crystal, symmetry, case, functional, remark, result
SrLu₂O₄, "Pnma, no. 62", -, r²SCAN, -, isochoric specific heat capacity (298 K) 0.291 J/g·K
GaAl₄P₅, "Imm2, no. 44", -, r²SCAN, -, "single-axis rms displacement u_rms (Ga, 298 K) 0.084 Å; single-axis rms displacement u_rms (Al, 298 K) 0.084 Å; single-axis rms displacement u_rms (P, 298 K) 0.079 Å"
InTaO₄, "Pnc2, no. 30", at T = 300 K, r²SCAN, -, "lattice thermal conductivity along the a axis within a single 100 nm grain 7.4 W/(m·K); single-grain lattice thermal conductivity κl (b axis, 100 nm grain) 6.3 W/(m·K); lattice thermal conductivity along the c axis within a single 100 nm grain 5.3 W/(m·K)"
Al₂TiBr₈, "C2/c, no. 15", -, r²SCAN+U+rVV10, -, vibrational contribution to the free energy at 50 K 27 meV/atom; vibrational contribution to the free energy at 100 K 20 meV/atom; vibrational contribution to the free energy at 200 K -6 meV/atom; vibrational contribution to the free energy at 298 K -44 meV/atom; vibrational contribution to the free energy at 600 K -201 meV/atom; vibrational contribution to the free energy at 1000 K -469 meV/atom
BaCa₂F₆, "C2/m, no. 12", -, r²SCAN, -, maximum phonon wavenumber 475 cm^-1; frequency of the uppermost LO branch as q → 0 475 cm^-1; mean phonon frequency 222 cm^-1; first-moment Debye temperature 425 K; maximum phonon gap width Δω_max 0 cm^-1; E_ZPE 41.2 meV/atom
BaNiIrO₆, "P312, no. 149", -, r²SCAN+U and HSE06, -, highest polar longitudinal optical phonon frequency 681 cm^-1
BiAlRuO₆, "P4₂nm, no. 102", -, r²SCAN, -, mean phonon frequency ⟨ω⟩ for Bi atoms 149 cm^-1; mean phonon frequency ⟨ω⟩ for Al atoms 364 cm^-1; mean phonon frequency ⟨ω⟩ for Ru atoms 271 cm^-1; mean phonon frequency ⟨ω⟩ for O atoms 456 cm^-1
Gd11Y5O24, C2, at 300 K, r²SCAN, -, median MFP of heat-carrying phonons 150 nm; median speed of heat-carrying phonons 2.8 km/s; median relaxation time of heat-carrying phonons 39 ps
RbBe₂F₅, "C2, no. 5", -, r²SCAN, signs depend on the cell's orientation, Pockels coefficient r43 0.49 pm/V; Pockels coefficient r32 0.30 pm/V; Pockels coefficient r63 -0.26 pm/V; Pockels coefficient r52 -0.20 pm/V; Pockels coefficient r12 -0.16 pm/V; Pockels coefficient r41 -0.14 pm/V
Sc₃AlO₆, "R3̄, no. 148", at T = 300 K, r²SCAN, -, ω at 50% κph accumulation (100 nm grains) 137 cm^-1; ω at 90% κph accumulation (100 nm grains) 283 cm^-1
2H-AgNiO2, P63/mmc, -, PBEsol, -, Drude plasma energy ħω_p in the majority-spin channel 2.6 eV; majority-spin density of states at the Fermi level 0.40 per eV per atom; majority-spin electron–phonon coupling constant λ 2.02; majority-spin transport electron-phonon coupling constant 1.97; ωp for minority-spin electrons 2.0 eV; density of states at the Fermi energy in the minority spin channel 0.11 per eV per atom
MgCdTe₂, "Pm, no. 6", -, r²SCAN+rVV10, -, vibrational contribution to the free energy at 50 K 22 meV/atom; vibrational contribution to the free energy at 100 K 15 meV/atom; vibrational contribution to the free energy at 200 K -13 meV/atom; vibrational contribution to the free energy at 298 K -53 meV/atom; vibrational contribution to the free energy at 600 K -217 meV/atom; vibrational contribution to the free energy at 1000 K -495 meV/atom
ZnGa₂SiAs₄, "I4̄2m, no. 121", -, r²SCAN, -, "√⟨u_c²⟩ of Zn at 298 K 0.103 Å; u_rms,⊥c(Zn, 298 K) 0.101 Å; √⟨u_c²⟩ of Ga at 298 K 0.091 Å; u_rms,⊥c(Ga, 298 K) 0.091 Å; √⟨u_c²⟩ of Si at 298 K 0.081 Å; u_rms,⊥c(Si, 298 K) 0.083 Å"
La4Sb3, I-43d, -, PBEsol + spin-orbit coupling, -, "relative increase in electrical resistivity with temperature at 300 K 0.34 % per K; 77 K resistivity 34 uOhm cm; electrical resistivity ρ at 300 K of a 8 nm wire oriented along the most favourable of the three axes 190 uOhm cm; current-weighted MFP at 300 K 1.7 nm; transport relaxation time τtr (Drude model, 300 K) 7.5 fs; electronic thermal conductivity κe at 300 K estimated using the Wiedemann-Franz law 4.5 W/(m·K)"
Ba₃SnP₃, "P2₁/c, no. 14", at T = 600 K, r²SCAN+rVV10, -, size of cubic forces relative to harmonic forces in per cent for classical thermal motion 29; percent of heat-carrying phonon scattering due to four-phonon processes 19; Wigner coherence term as a percentage of total κL 43
AlSiSe, R-3m, -, HSE06 + spin-orbit coupling, -, "undoped conductivity σ along lattice vector a divided by scattering time τ at 900 K 0.00015 ×10¹⁸ per Ω m s; conductivity-to-relaxation-time ratio (undoped, c direction, 900 K) 0.00031 ×10¹⁸ per Ω m s"
NaP₂, "C2/m, no. 12", at T = 300 K, r²SCAN, -, "lattice thermal conductivity along the a axis within a single 100 nm grain 1.1 W/(m·K); single-grain lattice thermal conductivity κl (b axis, 100 nm grain) 5.8 W/(m·K); lattice thermal conductivity along the c axis within a single 100 nm grain 1.3 W/(m·K)"
Zn₂TeS, "P4̄m2, no. 115", hole carriers, HSE06 + spin-orbit coupling, -, maximum PF/τ at 300 K 13 ×10¹⁰ W/(m K² s); maximum PF/τ at 600 K 47 ×10¹⁰ W/(m K² s); maximum PF/τ at 900 K 83 ×10¹⁰ W/(m K² s)
double perovskite Sr₂MnUO₆, -, at T = 600 K, r²SCAN+U, -, ω at 50% κph accumulation (100 nm grains) 59 cm^-1; ω at 90% κph accumulation (100 nm grains) 476 cm^-1
BaSr2Hf2O7, I4/mmm, -, r²SCAN, -, E_form -3.5 eV atom⁻¹
MgZn₄Se₅, "P3m1, no. 156", at T = 300 K, r²SCAN, -, phonon frequency below which 50% of the heat is carried 48 cm^-1; phonon frequency below which 90% of the heat is carried 95 cm^-1
HgBeSe₂, "Pna2₁, no. 33", -, r²SCAN, -, temperature coefficient of the band gap at 300 K -0.29 meV/K; zero-point motion correction to the bandgap -91 meV; Eg(300 K) − Eg(static lattice) -146 meV; ΔEg (0 K → 300 K) -55 meV; average electronic dielectric constant 7.70
MnSnGeO₆, "P4₂nm, no. 102", -, r²SCAN+U, -, vibrational contribution to the free energy at 50 K 78 meV/atom; vibrational contribution to the free energy at 100 K 78 meV/atom; vibrational contribution to the free energy at 200 K 72 meV/atom; vibrational contribution to the free energy at 298 K 60 meV/atom; vibrational contribution to the free energy at 600 K -11 meV/atom; vibrational contribution to the free energy at 1000 K -159 meV/atom
AlVO4, P-1, holes, HSE06 + spin-orbit coupling, "The holes are so heavy that they may hop rather than move in bands, which the calculation assumes", thermoelectric power at 600 K and a carrier density of 1e+18 cm⁻³ 750 μV/K; thermoelectric power at 600 K and a carrier density of 1e+19 cm⁻³ 552 μV/K; thermoelectric power at 600 K and a carrier density of 1e+20 cm⁻³ 354 μV/K; thermoelectric power at 600 K and a carrier density of 1e+21 cm⁻³ 155 μV/K